With r²SCAN+SOC, we obtain for Cd4ZnS3Se2 in R3m a mean electron effective mass of 0.13 m_e.
With DFT (PBEsol), we obtain for YCaPS in R3m a mean electron effective mass of 0.26 m_e.
Calculations on ordered RbIBr0.5Cl0.5 in P-1 (2/2 superlattice) with r²SCAN+D3(BJ) yield a mean electron effective mass of 0.94 m_e.
With HSE06 hybrid DFT, we obtain for ordered Mg0.4Cd0.2Zn0.4O in R3m a mean electron effective mass of 0.32 m_e.
With HLE16, we obtain for Ba2AuN (barium gold nitride) in R-3m (remark: doubtful) a mean electron effective mass of 0.39 m_e.
With DFT (PBEsol), we obtain for YPO2S in P3m1 a mean electron effective mass of 0.64 m_e.
Calculations on Mg2HgZn2S5 in R3m with r2SCAN meta-GGA yield a mean electron effective mass of 0.21 m_e.
Calculations on YSc2InN4 (yttrium scandium indium nitride) in Pmmm with r2SCAN meta-GGA yield a mean electron effective mass of 0.34 m_e.
Calculations on BaLa2Se4 in Fd-3m with mTASK yield a mean electron effective mass of 0.87 m_e.
Calculations on AgLaSeTe in R-3m with mBEEF yield a mean electron effective mass of 0.67 m_e.
Calculations on ordered Ga0.5Al0.5Sb0.75As0.25 in Pmm2 with MN15-L yield a mean electron effective mass of 0.15 m_e.
Calculations on Mg3InGaO6 (magnesium indium gallium oxide) in R3m with r²SCAN+D3(BJ)-ATM yield a mean electron effective mass of 0.32 m_e.